| Crystal | Functional | Transition-state Ta–N bond length for the bond being broken [Å] | Absolute value of the transition-state imaginary frequency, frozen slab [cm-1] | net Bader charge of the adsorbate at the transition state [e] | Change in forward activation energy on including zero-point energy [eV] |
|---|---|---|---|---|---|
| reaction Ta(HN(CH3)2)(N(CH3)2)2(NH2)* → Ta(N(CH3)2)2(NH2)* + HN(CH3)2* on N-terminated ε-TaN(10-11) | rev-vdW-DF2 | 3.25 | 59 | -0.37 | -0.08 |